[the Boltzmann equation for a metal (r²SCAN, scaled by Ziman's formula, with PBEsol's spin-orbit correction)] orthorhombic Sc5Sb4Te in Immm: phonon-limited resistivity at 77 K by Ziman's formula in r2SCAN, with any correction for spin-orbit coupling = 2.97 μΩ cm
[the Boltzmann equation for a metal (r²SCAN, scaled by Ziman's formula, with PBEsol's spin-orbit correction)] YThN2 in R-3m: phonon-limited resistivity at 77 K by Ziman's formula in r2SCAN, with any correction for spin-orbit coupling = 3.25 μΩ cm
[the Boltzmann equation for a metal (r²SCAN, scaled by Ziman's formula, with PBEsol's spin-orbit correction)] trigonal SrLa2Te3 in P-3m1: phonon-limited resistivity at 77 K by Ziman's formula in r2SCAN, with any correction for spin-orbit coupling = 15.20 μΩ cm
[the Boltzmann equation for a metal (r²SCAN, scaled by Ziman's formula, with PBEsol's spin-orbit correction)] MnP-type ZrTe in Pnma: phonon-limited resistivity at 77 K by Ziman's formula in r2SCAN, with any correction for spin-orbit coupling = 14.55 μΩ cm
[the Boltzmann equation for a metal (r²SCAN, scaled by Ziman's formula, with PBEsol's spin-orbit correction)] tetragonal NiHf2N2 in I4/mmm: phonon-limited resistivity at 77 K by Ziman's formula in r2SCAN, with any correction for spin-orbit coupling = 2.11 μΩ cm
[the Boltzmann equation for a metal (r²SCAN, scaled by Ziman's formula, with PBEsol's spin-orbit correction)] rhombohedral Hf5Al2C3 in R-3m: phonon-limited resistivity at 77 K by Ziman's formula in r2SCAN, with any correction for spin-orbit coupling = 2.74 μΩ cm
[the Boltzmann equation for a metal (r²SCAN, scaled by Ziman's formula, with PBEsol's spin-orbit correction)] tetragonal MgIr2Be2 in P4/mbm: phonon-limited resistivity at 77 K by Ziman's formula in r2SCAN, with any correction for spin-orbit coupling = 8.59 μΩ cm
[the Boltzmann equation for a metal (r²SCAN, scaled by Ziman's formula, with PBEsol's spin-orbit correction)] orthorhombic Nb5Ir in Cmmm: phonon-limited resistivity at 77 K by Ziman's formula in r2SCAN, with any correction for spin-orbit coupling = 1.36 μΩ cm
[the Boltzmann equation for a metal (r²SCAN, scaled by Ziman's formula, with PBEsol's spin-orbit correction)] cubic TiTc2Sb in Fm-3m: phonon-limited resistivity at 77 K by Ziman's formula in r2SCAN, with any correction for spin-orbit coupling = 1.48 μΩ cm
[the Boltzmann equation for a metal (r²SCAN, scaled by Ziman's formula, with PBEsol's spin-orbit correction)] PdSnSe2 in Pmn21: phonon-limited resistivity at 77 K by Ziman's formula in r2SCAN, with any correction for spin-orbit coupling = 8.61 μΩ cm
[the Boltzmann equation for a metal (r²SCAN, scaled by Ziman's formula, with PBEsol's spin-orbit correction)] tetragonal Sc4GeTe3 in I4/mmm: phonon-limited resistivity at 77 K by Ziman's formula in r2SCAN, with any correction for spin-orbit coupling = 5.14 μΩ cm
[the Boltzmann equation for a metal (r²SCAN, scaled by Ziman's formula, with PBEsol's spin-orbit correction)] Sn2Te3 in P-3m1: phonon-limited resistivity at 77 K by Ziman's formula in r2SCAN, with any correction for spin-orbit coupling = 15.71 μΩ cm
[the Boltzmann equation for a metal (r²SCAN, scaled by Ziman's formula, with PBEsol's spin-orbit correction)] hexagonal Ti3SnN2 in P6_3/mmc: phonon-limited resistivity at 77 K by Ziman's formula in r2SCAN, with any correction for spin-orbit coupling = 5.34 μΩ cm
[the Boltzmann equation for a metal (r²SCAN, scaled by Ziman's formula, with PBEsol's spin-orbit correction)] TaNb12In3 in Fm-3, spin-orbit: if heavy: phonon-limited resistivity at 77 K by Ziman's formula in r2SCAN, with any correction for spin-orbit coupling = 26.37 μΩ cm
[the Boltzmann equation for a metal (r²SCAN, scaled by Ziman's formula, with PBEsol's spin-orbit correction)] orthorhombic HfZrSb in Pnma: phonon-limited resistivity at 77 K by Ziman's formula in r2SCAN, with any correction for spin-orbit coupling = 11.43 μΩ cm
[the Boltzmann equation for a metal (r²SCAN, scaled by Ziman's formula, with PBEsol's spin-orbit correction)] Ni5SnAs2 in Immm: phonon-limited resistivity at 77 K by Ziman's formula in r2SCAN, with any correction for spin-orbit coupling = 5.05 μΩ cm
[the Boltzmann equation for a metal (r²SCAN, scaled by Ziman's formula, with PBEsol's spin-orbit correction)] tetragonal Hf2PdSb3 in P-4m2: phonon-limited resistivity at 77 K by Ziman's formula in r2SCAN, with any correction for spin-orbit coupling = 8.74 μΩ cm
[the Boltzmann equation for a metal (r²SCAN, scaled by Ziman's formula, with PBEsol's spin-orbit correction)] hexagonal CaLuHg6 in P-6m2: phonon-limited resistivity at 77 K by Ziman's formula in r2SCAN, with any correction for spin-orbit coupling = 8.20 μΩ cm
[the Boltzmann equation for a metal (r²SCAN, scaled by Ziman's formula, with PBEsol's spin-orbit correction)] rhombohedral Ta5Ga2C3 in R-3m: phonon-limited resistivity at 77 K by Ziman's formula in r2SCAN, with any correction for spin-orbit coupling = 5.24 μΩ cm
[the Boltzmann equation for a metal (r²SCAN, scaled by Ziman's formula, with PBEsol's spin-orbit correction)] tetragonal La2HfPd9 in P4/mmm: phonon-limited resistivity at 77 K by Ziman's formula in r2SCAN, with any correction for spin-orbit coupling = 2.07 μΩ cm
[the Boltzmann equation for a metal (r²SCAN, scaled by Ziman's formula, with PBEsol's spin-orbit correction)] monoclinic Sc4SbS2 in C2/m, spin-orbit: if heavy: phonon-limited resistivity at 77 K by Ziman's formula in r2SCAN, with any correction for spin-orbit coupling = 8.51 μΩ cm
[the Boltzmann equation for a metal (r²SCAN, scaled by Ziman's formula, with PBEsol's spin-orbit correction)] monoclinic Na3In2Sn in P2_1/m: phonon-limited resistivity at 77 K by Ziman's formula in r2SCAN, with any correction for spin-orbit coupling = 9.89 μΩ cm
[the Boltzmann equation for a metal (r²SCAN, scaled by Ziman's formula, with PBEsol's spin-orbit correction)] trigonal Ti3Os2Zn in P-3m1, spin-orbit: if heavy: phonon-limited resistivity at 77 K by Ziman's formula in r2SCAN, with any correction for spin-orbit coupling = 4.86 μΩ cm
[the Boltzmann equation for a metal (r²SCAN, scaled by Ziman's formula, with PBEsol's spin-orbit correction)] monoclinic Sc5SiTe5 in C2/m: phonon-limited resistivity at 77 K by Ziman's formula in r2SCAN, with any correction for spin-orbit coupling = 5.70 μΩ cm
[the Boltzmann equation for a metal (r²SCAN, scaled by Ziman's formula, with PBEsol's spin-orbit correction)] cubic Sc3SnB in Pm-3m: phonon-limited resistivity at 77 K by Ziman's formula in r2SCAN, with any correction for spin-orbit coupling = 6.44 μΩ cm
[the Boltzmann equation for a metal (r²SCAN, scaled by Ziman's formula, with PBEsol's spin-orbit correction)] orthorhombic Hf2NbAl in Cmcm: phonon-limited resistivity at 77 K by Ziman's formula in r2SCAN, with any correction for spin-orbit coupling = 15.55 μΩ cm
[the Boltzmann equation for a metal (r²SCAN, scaled by Ziman's formula, with PBEsol's spin-orbit correction)] orthorhombic CaPtGa in Pnma: phonon-limited resistivity at 77 K by Ziman's formula in r2SCAN, with any correction for spin-orbit coupling = 8.21 μΩ cm
[the Boltzmann equation for a metal (r²SCAN, scaled by Ziman's formula, with PBEsol's spin-orbit correction)] Heusler Ni2HfAl: phonon-limited resistivity at 77 K by Ziman's formula in r2SCAN, with any correction for spin-orbit coupling = 7.37 μΩ cm
[the Boltzmann equation for a metal (r²SCAN, scaled by Ziman's formula, with PBEsol's spin-orbit correction)] Ta2Si in Pnma, spin-orbit: if heavy: phonon-limited resistivity at 77 K by Ziman's formula in r2SCAN, with any correction for spin-orbit coupling = 5.46 μΩ cm
[the Boltzmann equation for a metal (r²SCAN, scaled by Ziman's formula, with PBEsol's spin-orbit correction)] cubic Li2IrGa in F-43m: phonon-limited resistivity at 77 K by Ziman's formula in r2SCAN, with any correction for spin-orbit coupling = 1.43 μΩ cm
[the Boltzmann equation for a metal (r²SCAN, scaled by Ziman's formula, with PBEsol's spin-orbit correction)] hexagonal Y4SnN3 in P6_3/mmc: phonon-limited resistivity at 77 K by Ziman's formula in r2SCAN, with any correction for spin-orbit coupling = 5.18 μΩ cm
[the Boltzmann equation for a metal (r²SCAN, scaled by Ziman's formula, with PBEsol's spin-orbit correction)] trigonal TlSn2Te3 in P-3m1, spin-orbit: if heavy: phonon-limited resistivity at 77 K by Ziman's formula in r2SCAN, with any correction for spin-orbit coupling = 26.89 μΩ cm